DFT results

r2SCAN+D3(BJ) gives the (101̄1) face of Cu₂Al₃ (space group R3̄m) (9.8 Å thin film) a work function Φ of 4.30 eV.

PET-OMAD-S (machine-learned potential) predicts that Ge4Se3S (space group Pm) (remark: doubtful: it includes the strain energy of another functional's geometry) has a formation energy referenced to the Pnma phases of GeSe and GeS of 4.220 meV atom⁻¹.

PBE predicts that the (110) face of Ba₂PtH₆ (space group Cmce) (5.4 Å thin film) has a valence band maximum below the vacuum level of 3.68 eV.

PBEsol gives Se substituting for Br in RbSn2AsBr2 (space group P-6m2) (1 in 8) (remark: doubtful: the moment doesn't fit the electron count, so bands are partly filled on this k-mesh) a net magnetic moment of the simulation cell (spin only) of 0.704 Bohr magnetons and a largest local spin magnetic moment μ_spin of 0.040 Bohr magnetons.

PET-OMAD-S (machine-learned potential) predicts that the (111) face of L12 Au₃Li (4.6 Å thin film) has a surface energy σ of 0.87 J m-2.

HSE06 predicts that Ag₃Cu₅O₄ (space group P2/m) has a calculated widest DOS gap near the Fermi level E_F of 1.651 eV and a calculated energy separation between the highest filled and lowest empty states of 1.651 eV.

PBE+D3(BJ) gives an atomically thin sheet of NbWSe₄ (space group Cm) (2L) a work function Φ of 5.41 eV.

MACE-MPA-0 (machine-learned potential) gives S_N in gamma-Ge₃N₄ (space group Fd3̄m) (1/16 substitution) a substitutional energy of 2.23 eV.

PBEsol gives a (100)-oriented slab of Pd₂GaSb (~7 Å thick, indexed on the ordered crystal's axes) a mean density of states in a window of roughly ±0.2 eV centred on E_F of 0.444 states/eV per atom.

PBE gives neutral V_Au in MnAu₂Al (space group Fm3̄m) (calculated in a cell of 32 atoms) a mean density of states in a window of roughly ±0.4 eV centred on E_F of 0.419 states/eV per atom, a spin polarization near the Fermi level of -27.07 %, a net magnetic moment of the simulation cell (spin only) of 31.34 Bohr magnetons and a largest local spin magnetic moment μ_spin of 3.804 Bohr magnetons.

r2SCAN+D3(BJ) predicts that Zn₂Sc₃GaO₈ (space group R3̄m) has a harmonic mean of the directional hole effective masses of 1.261 m0, a Hill-averaged shear modulus G_H of 78.10 GPa, a polycrystalline Young's modulus (Hill) of 203.8 GPa, a largest normal-mode wavenumber at the simulation cell's Brillouin-zone center of 660.8 cm-1, a formation energy referenced to the Fd3̄m phases of ZnGa₂O₄ and ZnSc₂O₄ of 25.14 meV atom⁻¹ and a polycrystalline Poisson's ratio ν (Hill average) of 0.305.

PBEsol predicts that Cs₂AgInCl₆ double perovskite has a calculated widest DOS gap near the Fermi level E_F of 0.903 eV and a calculated energy separation between the highest filled and lowest empty states of 0.903 eV.

HSEsol gives the (0001) face of α-quartz SiO₂ (space group P3₁21) (12.7 Å thin film) a valence band maximum below the vacuum level of 9.66 eV. Measurements on SiO2 (amorphous) find an ionisation energy of 9.4 eV.

LDA predicts that Zn_Al (site 3 of 4) in Ga₄Al₄As₇Sb (space group Pm) (1/8 substitution) has a calculated widest DOS gap near the Fermi level E_F of 0.328 eV and a calculated energy separation between the highest filled and lowest empty states of 0.000 eV.

PBEsol predicts that the (001) face of Na₃PS₄ (space group I4̄3m) (13.8 Å thin film) has a surface energy σ of 0.31 J m-2.

PET-OMat-S (machine-learned potential) predicts that NbSiC₂ (space group P3m1) has a Hill-averaged shear modulus G_H of 46.42 GPa, a polycrystalline Young's modulus (Hill) of 128.7 GPa, an elastic constant C11 of 319.0 GPa, an elastic constant C12 of 106.2 GPa, an elastic constant C13 of 118.8 GPa and an elastic constant C33 of 390.1 GPa.

MACE-MPA-0 (machine-learned potential) predicts that the (010) face of TiO₂ (space group Pnma) (3.8 Å thin film) has a surface energy σ of 0.33 J m-2. Experiment gives TiO2 (rutile, P42/mnm) a mean surface energy of 2.2 J/m² (surface enthalpy).

PBEsol gives the (100) face of AgIn (space group C2/m) (9.6 Å thin film) (remark: doubtful: the cells may differ in a second way, such as a distortion that only some of them made, so their differences needn't come from the stated change) a surface energy σ of 0.63 J m-2.

r2SCAN predicts that Ti₂Ga (space group P6₃/mmc) has a mean density of states in a window of roughly ±0.2 eV centred on E_F of 1.052 states/eV per atom.

r2SCAN+D3(BJ) gives neutral V_Te (site 2 of 2) in Be₃CdS₂Te₂ (space group R3m) (relative to the pure elements, supercell of 32 atoms) (remark: doubtful: it includes the strain energy of another functional's geometry) a formation energy of 4.86 eV.

LAK predicts that LaPd₂AsP (space group I4mm) has a mean density of states in a window of roughly ±0.4 eV centred on E_F of 0.296 states/eV per atom.

PBEsol gives the (11-20) surface of RuNiGe4 (space group R-3m) (6.1 Å film) a mean density of states in a window of roughly ±0.2 eV centred on E_F of 0.506 states/eV per atom.

PET-MAD-S 1.6 (machine-learned potential) predicts that ordered AlP₀.₇₅As₀.₂₅ (space group R3m) has a formation enthalpy of -0.70 eV per atom.

EAM (force field) predicts that Fe₂CoNi (space group P4/mmm) (remark: doubtful: it relaxed to a cell whose proportions differ from the given one's by over 8%) has a Hill-averaged shear modulus G_H of 54.22 GPa, a polycrystalline Young's modulus (Hill) of 145.8 GPa, an elastic constant C11 of 177.3 GPa, an elastic constant C12 of 145.9 GPa, an elastic constant C13 of 146.4 GPa and an elastic constant C33 of 177.8 GPa.

r2SCAN gives neutral V_C (next to 4 Hf and 2 Zr) in ordered Hf₀.₅Zr₀.₅C (space group P4/mmm) (calculated in a cell of 32 atoms) a mean density of states in a window of roughly ±0.4 eV centred on E_F of 0.180 states/eV per atom.

r2SCAN gives Pb_Ga (next to 3 P and 1 Sb) in In₂Ga₂PSb₃ (space group R3m) (Pb doping level: 25%) a mean density of states in a window of roughly ±0.4 eV centred on E_F of 0.160 states/eV per atom.

r2SCAN predicts that neutral Ta_Mo in TaMoN₂ (space group P6₃/mmc) (relative to the pure elements, supercell of 32 atoms) has a formation energy of -1.32 eV.

PBE predicts that neutral Znᵢ in ordered Mg₀.₇₅Zn₀.₂₅O (space group P6̄m2) (calculated in a cell of 32 atoms) has a maximum atomic displacement in the host lattice of 1.624 Å.

PBE+D3(BJ) predicts that neutral v_I in TiVI₆ (space group P3̄1m) (relative to the pure elements, supercell of 24 atoms) has a formation energy of 2.15 eV.

PBEsol predicts that rock-salt CaSe (space group Fm3̄m) has a cell volume per atom of 25.4 A^3/atom.

r2SCAN predicts that Hg3Mg3SeS5 (space group P31m) (remark: doubtful: it includes the strain energy of another functional's geometry) has a formation energy referenced to the P3m1 phases of HgMgS₂ and HgMgSe₂ of -2.913 meV atom⁻¹.

optB88-vdW gives neutral V_Sn in PbSnO₃ (space group Cmcm) (relative to the pure elements, supercell of 30 atoms) (remark: doubtful: it includes the strain energy of another functional's geometry) a formation energy of 7.95 eV.